First-principles data

formula	space group	case	method	energy cost of H2 loss within the random-phase approximation (RPA) [eV per molecule]
MgNi3H6	R-3m	reaction: release_H2	the RPA on a reaction (on r2SCAN's orbitals)	-0.84
strontium ruthenium hydride Sr2RuH6	Fm-3m	-	the RPA on a reaction (on r2SCAN's orbitals)	1.88
sodium magnesium rhodium hydride NaMgRhH6	F-43m	-	the RPA on a reaction (on r2SCAN's orbitals)	0.36
calcium iron hydride Ca2FeH6	Fm-3m	reaction: release_H2	the RPA on a reaction (on r2SCAN's orbitals)	1.08
lithium magnesium hydride Li2MgH4	P4_122	reaction: release_H2	the RPA on a reaction (on r2SCAN's orbitals)	0.78
BaAlH5	Pna21	-	the RPA on a reaction (on r2SCAN's orbitals)	0.60
magnesium zirconium hydride MgZr2H6	R-3m	-	the RPA on a reaction (on r2SCAN's orbitals)	0.87
NaCl-type NaH	-	-	the RPA on a reaction (on r2SCAN's orbitals)	1.31